First-principles data

At the r²SCAN+rVV10 level, the reaction Ta-O + H2S → Ta-SH + H-O of one molecule with one Ta-O bond in amorphous Ta2O5 (at one 2.01 Å bond picked for a low transition state, with the attacked Ta bonded to 5 O, and the leaving O to 3 Ta at angles of 100° and 141° to the bond, in the product) (remark: a learned potential made the glass; the attacked bond doesn't fully break; the product is barely a minimum) shows a Bader atomic charge Q of the attacked tantalum centre of 2.84 e, a partial charge (Bader) on the leaving O of -1.31 e, a net atomic charge of the molecule's S from Bader analysis of -0.38 e and a Bader effective charge of the H atom that undergoes transfer of 0.57 e.